DFT results

r2SCAN run on BeCN2, (100) film, about 9 Å thick (on the ordered crystal's own axes), with Ge for the outermost C finished: ionization potential = 4.97 eV
vdW-DF2 run on wurtzite cadmium selenide, (10-10) surface plane, d_slab = 11.2 Å finished: ionization potential = 5.96 eV; vs observed: CdSe (wurtzite, P63mc): ionisation energy 6.62 eV (photothreshold)
mBEEF run on orthorhombic Ga₃NPAs (space group Imm2), (010) surface plane, d_slab = 5.5 Å finished: ionization potential = 4.96 eV
PBEsol run on InAlSe2 (space group C2/c), (010) surface, 12.1 Å film finished: ionization potential = 5.40 eV
PBEsol run on orthorhombic Ag₂HgSI₂ (space group Cmc2₁), (100) surface plane, d_slab = 20.3 Å finished: ionization potential = 5.63 eV
N12-SX run on Cu₂CrS₄, neutral Cu-on-S antisite defect in a sheet, 28 atoms per supercell (remark: doubtful) finished: ionization potential = 5.66 eV
HSE06 run on GeSb2Te4 (space group R3m), sheet, 1 layer (remark: doubtful) finished: ionization potential = 5.35 eV
LDA run on CsH (space group P63/mmc), (10-10) surface, 11.2 Å film finished: ionization potential = 2.06 eV